Calculated properties

## Mn2Ge (space group P63/mmc)
HSE12 results
remark: doubtful; without LO-TO splitting
highest Γ-point phonon frequency: 214 1/cm

## Rh2AuGe (space group P4/mmm), on the lattice of Rh2CuGe
PBEsol results
remark: without LO-TO splitting
highest Γ-point phonon frequency: 309 1/cm

## Fe2Pd4CuPt (space group Cmmm), at 4 GPa
r2SCAN results
remark: without LO-TO splitting
highest Γ-point phonon frequency: 250 1/cm

## Ti2TaNi (space group P4/mmm)
PBEsol results
remark: doubtful: it relaxed to a cell whose proportions differ from the given one's by over 8%; without LO-TO splitting
highest Γ-point phonon frequency: 263 1/cm